formula; space group; system; functional; remark; result
the gas-phase dissociative ionization e⁻ + SiH3(OSiMe3) → SiH3 + OSiMe3⁺ (rearranged) + 2 e⁻; -; -; ωB97M-V//ωB97X-D3(BJ); not checked against measurements; thermochemical threshold energy at 0 K 11.45 eV
non-crystalline In–Ga–Zn oxide with [In]:[Ga]:[Zn] = 3:1:2; -; "O atom (bonded to 1 Ga and 2 Zn; to 1 Ga and 3 Zn without the defect; 2.60 Å from the defect) at an O vacancy (charge +2; the missing O was bonded to 1 In, 1 Ga and 2 Zn; nearest metals Zn at 2.0 Å, Zn at 2.3 Å, In at 2.6 Å, Ga at 2.6 Å and In at 3.3 Å)"; DFT-r2SCAN; "such values missed their lab check; a learned potential made the glass; the sign means little, as η is near 1"; "quadrupole coupling C_Q of ¹⁷O -4.18 MHz; field-gradient asymmetry η 0.90"
further F atom added to Ir(111) with an existing F coverage of 7.8 atoms nm⁻²; -; in-plane cell area 1.03 nm²; RPBE//rev-vdW-DF2; the same calculation in rev-vdW-DF2 missed its lab check on clean surfaces; "adsorption energy (negative if bound) -2.98 eV; change in adsorption energy from the clean surface (positive if weaker) 0.20 eV"
SiHCl3 on Ru(0001)-(1×1)-H with H in fcc hollow sites; -; 0.99 intact molecules per nm²; r2SCAN+rVV10; -; "shortest nonbonded distance from adsorbate Cl to surface Ru 3.92 Å; largest change in Si-Cl bond length on adsorption 0.001 Å; largest change in Si-H bond length on adsorption 0.001 Å"
nitrogen–gold neutral-atom pair in isolation; -; lowest-energy state found, with respect to the isolated atoms; scalar-relativistic LDA; not checked against measurements; "interaction energy (0.5 Å apart) 852.6 eV; interaction energy (0.6 Å apart) 468.0 eV; interaction energy (0.7 Å apart) 261.4 eV; interaction energy (0.8 Å apart) 149.3 eV; interaction energy (0.9 Å apart) 86.75 eV; interaction energy (1 Å apart) 50.31 eV"
low-density a-InGaZnO4 (ρ = 5.24 g/cm³); -; "O atom (of a hydroxyl; neighbours Zn at 1.97 Å (which has 5 O), In at 2.14 Å (6 O); H at 0.978 Å; 0.98 Å from the defect) at interstitial H (charge -1; as a hydroxyl; nearest metals Zn at 2.5 Å, In at 2.7 Å, In at 2.9 Å, Zn at 3.0 Å and In at 3.4 Å)"; DFT-r2SCAN; "not checked against measurements; a learned potential made the glass; the structure isn't a minimum in HSE06; it may ionize in a larger cell; metals trap two of the electrons, and in HSE06 such forms are almost never as stable as charge +1; without the cell's charged background, about 0.2 eV higher per unit of positive charge; with the core hole its sign may differ"; "initial-state O 1s binding-energy shift (relative to its element's mean in the defect-free film) -0.48 eV; initial-state O 1s binding-energy shift (relative to the same atom without the defect) -0.21 eV"
SiF-covered Si-terminated TiSi(210) surface (cell axes b < c < a); -; in-plane cell area 0.97 nm²; optB88-vdW//rev-vdW-DF2; "not checked against measurements; at best metastable in rev-vdW-DF2"; mean formation energy per adsorbate (14.4 per nm², against HF(g), SiH4(g) and H2(g)) -1.04 eV
reaction H2* → 2 H* on Al/Ni-terminated NiAl(110) precovered with 12.8 Al per nm²; -; in-plane cell area 0.94 nm²; rev-vdW-DF2; this method missed its lab check on clean surfaces' barriers; "activation barrier from the adsorbed reactant 0.97 eV; reverse activation barrier from the separately adsorbed products 1.10 eV; energy of the transition state relative to the gas-phase reactant 0.92 eV; energy of the transition state less that on the clean surface, both relative to the gas 0.75 eV"
Zr3Al; Pm-3m; Al on Zr's site paired with one Zr vacancy; RPBE; the same calculation in r2SCAN missed its lab check on diffusion in compounds; effective formation energy (stoichiometric crystal at 300 °C) 2.64 eV
the 180° domain wall on (010) in polar orthorhombic (Pca21) Hf0.5Zr0.5O2; -; with the tetragonal pattern reversed and the polar layers in register, which is locally Pbca, cations ordered in planes that alternate along c, at +1% biaxial strain across the polar axis; r2SCAN+rVV10; not checked against measurements; "calculated band gap (of a single domain, on the supercell's k-mesh) 4.50 eV; calculated band gap (with the walls, on the supercell's k-mesh) 4.43 eV; valence band edge relative to a single domain's -0.01 eV; conduction band edge relative to a single domain's -0.07 eV"
4H-SiC; No. 186; P_Si–H_i complex, at the h site of Si, total magnetic moment 0 μ_B for q = +2 and 1 μ_B for q = +1, metastable configuration for q = +2; DFT-r2SCAN; "one charge is never the lowest (negative U); the pair isn't bound at some charges; this method missed its lab check"; "transition level above valence band (+2/+1) 1.15 eV; transition level below conduction band (+2/+1) 1.46 eV"
Ge–Si bond oxidation by aqueous H2O2/HCl in the GeH2(SiH3)-SiH3 cluster model of SiGe; -; +3 explicit H2O, [preassociated etchant] = 1 M, one-step oxidation; ωB97M-V/SMD//B3LYP-D4; "this method missed its lab check; ωB97M-V's barriers for Ge and SiGe are far above those from measured etch rates"; "Gibbs energy barrier at 25 °C (largest rise from the reactants or any minimum reached first) 140.6 kJ/mol; log10 of the Eyring rate per bond in s⁻¹ (25 °C, 1 mol/L of preassociated etchant) -11.8"
diamond cubic Si; No. 227; Pd_Si–H_i complex, charge 0, C1 symmetry, atom: the defect's H, with 1 Pd and 1 Si as neighbours; DFT-r2SCAN; -; bond angle Pd-H-Si 92 degrees
monoclinic (P21/c) ZrO2 with Lu on 18.8% of the cation sites and compensating vacancies on 4.69% of the O sites; -; stress-free, one quasi-random Zr26Lu6O61 cell; r2SCAN+rVV10; the monoclinic phase is strongly distorted; "mean static permittivity (at fixed strain) 19.5; lowest principal static permittivity (at fixed strain) 17.5; middle principal static permittivity (at fixed strain) 19.7; highest principal static permittivity (at fixed strain) 21.2"
Cl⁻ + TiF2⁺ ion-pair channel of gas-phase TiF2Cl under electron impact; -; -; PBE0-D3(BJ)//ωB97X-D3(BJ); not checked against measurements; thermochemical threshold energy at 0 K 9.13 eV
gas-phase dissociative ionization e⁻ + GaH3(OMe2) → GaH2(OMe2)⁺ + H + 2 e⁻; -; -; B2GP-PLYP-D3(BJ)//ωB97X-D3(BJ); not checked against measurements; thermochemical threshold energy at 0 K 8.84 eV